Simulation summary

r2SCAN ΔSCF on HSE06 geometries run on amorphous SiO2 on amorphous InGaZnO4, added F atom (bonded to 1 Ga at 1.97 Å, 1 Zn at 2.14 Å and 1 In at 2.21 Å; 3.0 Å into the amorphous InGaZnO4 from the interface) at an O vacancy with added H and F (charge +2; 2.9 Å into the amorphous InGaZnO4 from the interface) in a stack (remark: atoms' shifts narrowly missed their lab check; one small model of the interface; includes a wider rearrangement of the stack) finished: F 1s core-electron binding energy (CEBE) relative to Ev of amorphous InGaZnO4, after one-point calibration to experiment = 684.08 eV
HSE06 ΔSCF on r2SCAN+rVV10 geometries run on HfO2(-111) (monoclinic, hydroxylated, 2.3 terminal OH + 2.3 bridging OH + 2.3 H2O per nm²), F atom (bonded to Hf of the surface; accepting an H bond from O) of reacted XeF2 (split into Xe (with no bond to the surface) and 2 × F (on Hf)), adsorbed at an areal density of 0.76/nm² (remark: its lab check passed, but had no case like this; other products may be lower) finished: BE(F 1s) relative to E_vac of the surface prior to adsorption (single-line experimental calibration) = 688.37 eV
PBEsol ΔSCF on r2SCAN+rVV10 geometries run on pristine (0001) facet of β-phase Si3N4, F atom (bonded to S; one of 5 alike) of intact adsorbed SF6, adsorbed at an areal density of 0.67/nm² (remark: its lab check passed, but had no case like this; the surface is metastable, as it has a lower form; at best metastable, as a reacted form is lower; less sure, as electrons probably drifted into a level that the hole pulls down) finished: BE(F 1s) relative to E_vac of the surface prior to adsorption (single-line experimental calibration) = 693.94 eV
r2SCAN ΔSCF on HSE06 geometries run on Ge(001)–HfO2 interface, added F atom (bonded to 1 Ge at 1.78 Å; 0.9 Å into the amorphous HfO2 from the interface) at a Ge dangling bond (backed by three Ge) with added F (charge 0; 0.1 Å into the amorphous HfO2 from the interface) in a stack (remark: atoms' shifts narrowly missed their lab check; one small model of the interface; includes a wider rearrangement of the stack; atoms move off their sites) finished: F 1s peak position in binding energy (zero at the Ge VBM, one-point experimental calibration) = 683.51 eV